Computed values

| crystal | symmetry | case | theory | remark | result |
|---|---|---|---|---|---|
| amorphous Si3N4 with NH2 and NH surface densities of 4.3 and 4.3 nm⁻², respectively | - | N atom (in a molecule with no bond to the surface; bonded to 2 C and Si; accepting an H bond from N) of intact adsorbed SiMe3(NMe2), adsorbed at a surface density of 0.86 × 10¹⁴ per cm² | r2SCAN on r2SCAN+rVV10 geometries | one small patch, and a learned potential made the glass; the surface is metastable, as it has a lower form | ground-state q_Bader(N) -1.52 e; final-state Bader charge of N, including the core-hole charge -1.32 e; increase in the adsorbate's Bader electron population with the core hole (an overestimate of the charge transfer) 0.07 |
| (2×2)-O_hcp/Ru(0001) at θ_O = 0.25 | - | N atom (in C8H20N2Si; bonded to H, C and Si, and to Ru of the surface) of reacted SiH2(NHtBu)2 (split into C8H20N2Si (on O and Ru) and 2 × H (on Ru)), adsorbed at a surface density of 0.57 × 10¹⁴ per cm² | r2SCAN on r2SCAN+rVV10 geometries | other products may be lower | ground-state q_Bader(N) -1.42 e; final-state Bader charge of N, including the core-hole charge -1.34 e; increase in the adsorbate's Bader electron population with the core hole (an overestimate of the charge transfer) 0.59 |
| AlN(10-10), with one NH2 on each top Al and one H on each top N | - | N atom (in C2H8AlN2; bonded to 2 H and N; accepting an H bond from N) of the adsorbed product of the step N-AlEt2* + N2H4 → N-AlEt(NHNH2)* + C2H6 (earlier: AlEt3 monomer binds at N-H and loses Et as C2H6), coverage 1.08 per nm² | r2SCAN on r2SCAN+rVV10 geometries | the product may have lower forms | ground-state q_Bader(N) -0.80 e; final-state Bader charge of N, including the core-hole charge -0.92 e; increase in the adsorbate's Bader electron population with the core hole (an overestimate of the charge transfer) 0.14 |
| a-SiO2 capped with 2.1 trimethylsiloxy and 2.1 OH groups per nm² | - | N atom (in C5H9N2, which has no bond to the surface; bonded to 3 C; one of 2 alike) of reacted 1,3-dimethylimidazol-2-ylidene (turned into C5H9N2 (with H from the slab, with no bond to the surface)), adsorbed at a surface density of 0.69 × 10¹⁴ per cm² | r2SCAN on r2SCAN+rVV10 geometries | one small patch, and a learned potential made the glass; the surface is metastable, as it has a lower form; other products may be lower | ground-state q_Bader(N) -1.35 e; final-state Bader charge of N, including the core-hole charge -1.21 e; increase in the adsorbate's Bader electron population with the core hole (an overestimate of the charge transfer) 0.11; highest minus lowest initial-state N 1s core-level shift (CLS) among like atoms 0.08 eV |
| a-SiO2 between two TiN(001) contacts (1.7 extra O/nm²) | - | N atom (bonded to 6 Ti at 2.05 to 2.20 Å; bonded to the added Ti; in the electrode's outer plane) at Ti on Si's site (2.1 Å into the amorphous SiO2 from the electrode's outer plane) in a stack | r²SCAN | one small model of the interface | q_Bader(N) in the ground state -1.89 e |
| wurtzite GaN | - | N vacancy paired with Cd replacing Ga, net charge +2 e | r²SCAN | - | average net Bader charge of 3 nitrogen atoms at a distance of 2.6 Å from the defect centre -1.55 e; average net Bader charge of 2 gallium atoms at a distance of 2.8 Å from the defect centre 1.47 e; net atomic charge from Bader analysis for one Ga atom 2.9 Å from the center of the defect 1.50 e; net atomic charge from Bader analysis for one N atom 3.3 Å from the center of the defect -1.58 e; average net Bader charge of 2 nitrogen atoms at a distance of 3.4 Å from the defect centre -1.58 e; average net Bader charge of 2 nitrogen atoms at a distance of 3.8 Å from the defect centre -1.60 e |
| zinc blende InP | - | In vacancy paired with N replacing P, charge -3, atom: N with 3 In at 2.12 Å, part of the defect | r²SCAN | - | N Bader charge q (ground state) -1.22 e |
| a-HfO2 between two TaN(001) contacts (4.8 extra O/nm²) | - | added N atom (bonded to 2 Ta at 1.87 to 2.00 Å and 1 Hf at 2.12 Å; 1.6 Å into the amorphous HfO2 from the electrode's outer plane) at interstitial N (1.6 Å into the amorphous HfO2 from the electrode's outer plane) in a stack | r²SCAN | one small model of the interface; the stack has a lower, rebuilt form; includes a wider rearrangement of the stack | q_Bader(N) in the ground state -1.47 e; electron gain on the core-hole atom in bands within about 1 eV of the Fermi level 0.00 |
| fluorinated anatase TiO2(101), with 5.2 terminal F and 5.2 bridging F per nm² | - | N atom (bonded to 2 C, and to Ti of the surface) of intact adsorbed pyridine, coverage 0.86 per nm² | r2SCAN on r2SCAN+rVV10 geometries | - | ground-state q_Bader(N) -1.33 e; final-state Bader charge of N, including the core-hole charge -1.21 e; increase in the adsorbate's Bader electron population with the core hole (an overestimate of the charge transfer) 0.21 |
| p(2×2) asymmetric-dimer reconstruction of clean Ge(100) | - | N atom (bonded to 2 C and Zr) of intact adsorbed ZrCp(NMe2)3, adsorbed at a surface density of 0.78 × 10¹⁴ per cm² | r2SCAN on r2SCAN+rVV10 geometries | less sure, as electrons probably drifted into a level that the hole pulls down | final-state Bader charge of N, including the core-hole charge -1.21 e; increase in the adsorbate's Bader electron population with the core hole (an overestimate of the charge transfer) 0.28 |
| Cl/Si0.5Ge0.5(100)-(2×1) with two Cl per dimer, one on each atom | - | N atom (in N2, which has no bond to the surface; bonded to N; one of 2 alike) of reacted N2O (split into N2 (with no bond to the surface) and O (on Si)), adsorbed at a surface density of 0.82 × 10¹⁴ per cm² | r2SCAN on r2SCAN+rVV10 geometries | one random arrangement of the alloy; other products may be lower; less sure, as electrons probably drifted into a level that the hole pulls down; a charge-transfer final state, so the main line may lie higher | final-state Bader charge of N, including the core-hole charge -0.56 e; increase in the adsorbate's Bader electron population with the core hole (an overestimate of the charge transfer) 0.53 |
| (0001)-oriented α-Al2O3 with its surface hydroxylated to 15.3 bridging OH per nm² | - | N atom (in a molecule with no bond to the surface; bonded to 2 C and Si; accepting an H bond from O; one of 2 alike) of intact adsorbed SiMe2(NMe2)2, adsorbed at a surface density of 0.73 × 10¹⁴ per cm² | r2SCAN on r2SCAN+rVV10 geometries | - | ground-state q_Bader(N) -1.51 e; final-state Bader charge of N, including the core-hole charge -1.32 e; increase in the adsorbate's Bader electron population with the core hole (an overestimate of the charge transfer) 0.08 |
| clean (001) face of HfO2 in the monoclinic phase | - | N atom (bonded to H and 2 Si; donating an H bond to O) of intact adsorbed SiMe3(NHSiMe3), adsorbed at a surface density of 0.95 × 10¹⁴ per cm² | r2SCAN on r2SCAN+rVV10 geometries | the surface is metastable, as it has a lower form; at best metastable, as a reacted form is lower; a bond of the surface opens | ground-state q_Bader(N) -2.03 e; final-state Bader charge of N, including the core-hole charge -1.58 e; increase in the adsorbate's Bader electron population with the core hole (an overestimate of the charge transfer) 0.13 |
| hexagonal Os | P63/mmc | one nitrogen atom captured by a single vacancy, N adjacent to 3 Os | r²SCAN | - | N Bader charge -0.85 e; Bader atomic volume of nitrogen 9.1 Å3 |
| bare Mo(110) | - | N atom (in C10H24N3W; bonded to 2 C and W) of reacted W(NtBu)2(NMe2)2 (split into C10H24N3W (on Mo) and C2H6N (on Mo)), coverage 0.65 per nm² | r2SCAN on r2SCAN+rVV10 geometries | other products may be lower | ground-state q_Bader(N) -1.25 e; final-state Bader charge of N, including the core-hole charge -1.19 e; increase in the adsorbate's Bader electron population with the core hole (an overestimate of the charge transfer) 0.76 |
| bare Cu(111) | - | N atom (bonded to 2 C and Si) of intact adsorbed SiMe(NMe2)3, coverage 1.14 per nm² | r2SCAN on r2SCAN+rVV10 geometries | - | ground-state q_Bader(N) -1.56 e |